First-principles data

Within HSE06, the Si_2Ge≡Ge• dangling bond with added F, near the SiO$_{2}$/relaxed Si$_{0.75}$Ge$_{0.25}$(001) interface (within Si$_{0.75}$Ge$_{0.25}$, 1.4 Å from interface no. 1) (remark: one site in one model; the site was built around H, so may be tight; a lower structure may be missing; not checked against measurements) is found to have an E$_{B}$ for F relative to F_i 7.1 Å into Si$_{0.75}$Ge$_{0.25}$ (E$_{F}$ at Si$_{0.75}$Ge$_{0.25}$ VBM, E$_{B}$ > 0 bound) of 1.19 eV, an energy to release F into an interstitial site 7.1 Å into Si$_{0.75}$Ge$_{0.25}$, Fermi level mid-gap in Si$_{0.75}$Ge$_{0.25}$ of 1.86 eV and a fluorine binding energy (> 0 if bound) relative to the interstitial 7.1 Å within Si$_{0.75}$Ge$_{0.25}$, E$_{F}$ at the CBM of Si$_{0.75}$Ge$_{0.25}$ of 1.41 eV.